DFT results

Q: What does r2SCAN give for an O atom (bonded to 3 In; 3.21 Å from the defect) at an O vacancy (charge +2; the missing O was bonded to 4 In; nearest metals In at 2.1 Å, In at 2.2 Å, In at 2.9 Å, In at 3.0 Å and In at 3.9 Å) in a-In$_{2}$O$_{3}$ (remark: not checked against measurements; a learned potential made the glass; without the cell's charged background, about 0.2 eV higher per unit of positive charge; with the core hole its sign may differ)?
A: The initial-state O 1s core-level binding energy shift relative to the O average in the defect-free film is 0.30 eV and the initial-state ΔBE(O 1s) vs. the same atom without the defect is 0.20 eV.

Q: What does r2SCAN give for the Si-terminated fluorite CoSi2(111) / 4 atomic planes of bcc Ta(110) / Si-terminated fluorite CoSi2(111) junction (listed from the bottom up, matched at 5:8:5 surface cells, strained by up to 1%, each crystal's close-packed rows turned from the last one's by 25° then 25°, the two leads aligned) (remark: an idealized interface)?
A: The interlayer spacing (between the Ta and the upper CoSi2) is 2.08 Å, the minimum interatomic distance d$_{min}$(Ta–Si) between Ta and the upper CoSi$_{2}$ slab is 2.45 Å and the minimum interatomic distance d$_{min}$(Ta–Co) between Ta and the upper CoSi$_{2}$ slab is 2.79 Å.

Q: What does RPBE//rev-vdW-DF2 give for Al(CH3CH(CH2)CH3)2(CH3) adsorbed on Al-terminated γ-TiAl(110) (remark: the same calculation in rev-vdW-DF2 missed its lab check)?
A: The surface binding energy of the adsorbate, E$_{b}$ (negative if bound) is 0.26 eV and the formation energy w.r.t. Al(s) + CH$_{4}$(g) + H$_{2}$(g) is 7.38 eV.

Task: estimate the ωB97X-D3(BJ) result for gaseous IrH(CH3O)(MeCp).
Answer: net dipole moment 3.17 D

Q: What does DD-RSH-CAM give for In on Cd's site in wurtzite CdS [P63mc]?
A: The shortest In–S bond length, q = +1 is 2.48 Å and the In off-site displacement, q = +1 is 0.01 Å.

Q: What does r2SCAN give for a Zn atom (bonded to 4 O; 2.66 Å from the defect) at interstitial H (charge -1; as H on metal; nearest metals In at 1.7 Å, Zn at 2.7 Å, In at 2.7 Å, Zn at 3.9 Å and Ga at 3.9 Å) in amorphous InGaZnO$_{4}$ with a low mass density of 5.53 g cm⁻³ (remark: such values missed their lab check; a learned potential made the glass; usually not the lowest form at this charge; includes a lasting rearrangement of the glass)?
A: The ⁶⁷Zn quadrupolar coupling constant C_Q is 32.8 MHz and the quadrupolar asymmetry is 0.56.

Q: What does r2SCAN-D4//ωB97X-D3(BJ) give for the gas-phase dissociative ionization e⁻ + SiH(NHMe) → SiH + NHMe⁺ (rearranged) + 2 e⁻ (remark: not checked against measurements)?
A: The E$_{th}$ (thermochemical, 0 K) is 10.31 eV.

Task: estimate the PBE0-D3(BJ) result for the gas-phase reaction Zn(C2H5)Br → ZnHBr + C2H4 (remark: the same calculation in ωB97M-V missed its lab check on main-group barriers).
Answer: enthalpy barrier at 298 K for one step 210.8 kJ/mol and activation entropy of an individual reaction step at 298 K and 1 bar -9 J/(mol K)

Q: What does LAK + Boltzmann transport with a constant relaxation time give for PtLi$_{2}$ [P6/mmm] (r2SCAN structure) (remark: the same calculation in r2SCAN missed its lab check on Hall coefficients for a constant mean free path; the lattice has imaginary phonons at 295 K in one or more functionals; a component's sign depends on the scattering that is assumed; so anisotropic that a polycrystal's value can lie far from the mean)?
A: The ordinary Hall coefficient for B ∥ a and ω$_{cτ}$ ≪ 1 at 295 K (R$_{H}$ < 0 for electrons) is -1.40 ×10⁻¹⁰ m³/C, the low-field ordinary Hall coefficient R$_{H}$ at 295 K for B ∥ c is 0.896 ×10⁻¹⁰ m³/C and the low-field ordinary Hall constant at 295 K, averaged over field directions (positive if hole-like) is -0.631 ×10⁻¹⁰ m³/C.

Task: estimate the RPBE on r2SCAN+rVV10 geometries result for one Mo atom on free-standing monolayer 1H-WSe2 with two neighbouring empty Se columns (remark: not checked against measurements; leaving the opening costs more).
Answer: out-of-plane migration barrier through the layer from the landing site 1.32 eV

Q: What does r2SCAN+rVV10 give for the reaction H* + H* → H2(g) (recombinative desorption) at two neighbouring top atoms (Sc-H and Ga-H) on H-terminated GaN(0001) (H on three top atoms in four, 1.05 nm² cell)?
A: The net Bader charge of the reacting Ga atom at the saddle point is 1.02 e and the net Bader charge of the reacting Sc atom at the saddle point is 1.88 e.

Task: estimate the r2SCAN ΔSCF on r2SCAN+rVV10 geometries result for a Hf atom (in Br2H2HfN; bonded to N and 2 Br, and to 2 O of the surface) of the adsorbed product of the step O-HfBr3* + NH3 → O-HfBr2(NH2)* + HBr (earlier: HfBr4 binds at O-H and loses Br as HBr) on α-cristobalite SiO2(101) with 4.9 single silanols per nm² (coverage 0.61 per nm²) (remark: its lab check passed, but had no case like this; its calibration, in a metal, may not carry over; the product may have lower forms; less sure for a transition metal in a compound).
Answer: hafnium 4f7/2 ionisation energy referred to the adsorbate-free surface's vacuum level after calibration against a single measured line 22.89 eV

Q: What does ωB97M(2) with measured sublimation enthalpies give for the reaction TaBr5(g) + 5 Al(CH3)3(g) → Ta(s) + 5 Al(CH3)2Br(g) + 5 CH3(g) (remark: the same calculation in ωB97M-V missed its lab check)?
A: The enthalpy change of the reaction at 298 K is 6.40 eV.

Task: estimate the transition-state theory on optB88-vdW//r2SCAN+rVV10 result for tricarbonyl(1,3-cyclohexadiene)ruthenium adsorbed on a full inhibitor layer of butanethiol (bound by BuSH → C4H9S* + ½ H2; 5.6 per nm²), less one molecule per cell, on clean (100) surface of TiN (1.78 nm² cell, gas at 10 Pa) (remark: not checked against measurements; the reference layer relaxed to a lower form; with estimated vibrations).
Answer: log10(equilibrium coverage) of the molecularly adsorbed species at 250 °C, as a fraction of sites and with reactions neglected -8.2

Q: What does r2SCAN on r2SCAN+rVV10 geometries give for an N atom (bonded to N, and to Al and 2 Ni of the surface) of intact adsorbed N2O on bare NiAl(110) (coverage 1.08 per nm²) (remark: at best metastable, as a reacted form is lower)?
A: The ground-state Bader charge of N is -0.93 e, the Bader charge on core-ionised N, counting the hole's positive charge is -0.99 e and the gain in QTAIM electron population of the adsorbate due to the core hole (exaggerates the charge transfer) is 0.78.

Task: estimate the r2SCAN result for H_i in a-In-Sn-O (In:Sn = 9:1) (charge +1, as a hydroxyl whose O is bonded to Sn at 2.17 Å, In at 2.18 Å, In at 2.26 Å, with the next O 1.43 Å from H) (remark: a learned potential made the glass; this method's wavenumbers just missed their lab check).
Answer: harmonic O-H stretching frequency 2408 1/cm, R_O-H 1.032 Å and Q$_{B}$(H) 0.63 e

Q: What does PBEsol on HSE06 geometries give for interstitial N in 4H-carborundum [P6$_{3}$mc] (4H polytype, charge 0, spin 1/2, about Cs symmetry, nucleus: C with 1 N at 1.37 Å and 2 Si at 1.79 Å, with the most spin)?
A: The ¹³C isotropic hyperfine parameter a$_{iso}$ is 45.5 MHz, the b(¹³C) (where A∥ = a + 2b) is 57.3 MHz and the Voronoi spin population of the atom is 0.594 electrons.

Task: estimate the rev-vdW-DF2 on r2SCAN+rVV10 geometries result for one W atom on free-standing monolayer 1H-WSe2 with a vacancy of one W and all its six Se neighbours (remark: not checked against measurements; the empty opening is metastable; leaving the opening costs more).
Answer: out-of-plane migration barrier through the layer from the landing site 0.85 eV

Task: estimate the B2GP-PLYP-D3(BJ)//ωB97X-D3(BJ) result for the gas-phase ion-pair formation e⁻ + Rh(OH)3 → Rh(OH)2⁺ + OH⁻ + e⁻ (remark: not checked against measurements; a ground state's spin is unsure).
Answer: E$_{th}$ (thermochemical, 0 K) 10.14 eV

Task: estimate the ωB97M-V//ωB97X-D3(BJ) result for the gas-phase dissociation Si(CH2tBu)F3⁺ (in loosely held pieces) → Si(CH2tBu)F2 + F⁺ (remark: not checked against measurements).
Answer: reaction energy for dissociation at 0 K 14.69 eV

Q: What does r2SCAN + a Boltzmann size-effect model give for Al$_{3}$Ru$_{2}$ [I4/mmm] ((101) top surface, current in that plane and perpendicular to [010], single crystal with fully diffuse surfaces) (remark: not checked against measurements; its bulk resistivity comes from a calculation that missed its lab check)?
A: The resistivity of a 5 nm wide square wire at 295 K is 99.3 μΩ cm, the resistivity of a 10 nm wide square wire at 295 K is 58.6 μΩ cm and the resistivity of a 20 nm wide square wire at 295 K is 38.6 μΩ cm.

Q: What does LAK on r2SCAN geometries give for an O atom (bonded to 4 In; 3.05 Å from the defect) at an O vacancy holding one H (charge +1; as H on metal; the missing O was bonded to 2 In and 1 Ga; nearest metals Ga at 1.6 Å, In at 2.2 Å, In at 2.6 Å, In at 3.2 Å and In at 3.6 Å) in amorphous In-Ga-Zn-O (In:Ga:Zn = 3:1:1) (remark: such values missed their lab check; a learned potential made the glass)?
A: The ¹⁷O NMR quadrupolar coupling parameter C_Q is 2.08 MHz.

Task: estimate the ωB97X-D3(BJ) result for the gas-phase silylation MoH2Cp2 + SiH4 → MoH2(SiH3)Cp + CpH.
Answer: entropy of activation at 298 K and 1 bar (singlet pathway, from separated reactants) -136.0 J/(mol K) and change in zero-point energy on going from the free reactants to the singlet transition state 1.5 kJ/mol

Task: estimate the HSE06+rVV10 on r2SCAN+rVV10 geometries result for one Ru adatom on free-standing monolayer 1H-MoS$_{2}$ with three vacant S columns around one ring (remark: not checked against measurements; assumes that the spin changes freely; leaving the opening costs more).
Answer: out-of-plane migration barrier through the layer from the landing site 1.15 eV